Calculated properties

Q: What does MACE-MPA-0 (machine-learned potential) give for intermetallic Ir2NiCuAl2 (P4mm, No. 99)?
A: The V/N is 12.9 Å³ per atom.

Q: What does HSE06 give for intermetallic PuSn2 (Cmmm, No. 65) (remark: doubtful: it relaxed to a cell whose proportions differ from the given one's by over 8%)?
A: The V/N is 27.2 Å³ per atom.

Task: estimate the LAK result for Al4As3Sb (R3m, No. 160) (+2% uniaxial strain parallel to [0001]).
Answer: V/N 25.6 Å³ per atom

Q: What does HSE06 give for Zr4PSe5 (C2/m, No. 12) ((001) biaxial strain, ε = +2.4%)?
A: The V/N is 23.7 Å³ per atom.

Task: estimate the MACE-MPA-0 (machine-learned potential) result for intermetallic Ta3FePt (Cmme, No. 67).
Answer: V/N 16.3 Å³ per atom

Q: What does PET-OMat-S (machine-learned potential) give for CaLaCo4Ge4 (calcium lanthanum cobalt germanide) (P4/mmm, No. 123)?
A: The V/N is 16.9 Å³ per atom.

Task: estimate the LAK result for Nb2MoGe2Si4 (C2) (at 6 GPa).
Answer: V/N 14.6 Å³ per atom

Q: What does PET-MAD-S 1.6 (machine-learned potential) give for CaNa2I4 (calcium sodium iodide) (C2/m, No. 12)?
A: The V/N is 37.9 Å³ per atom.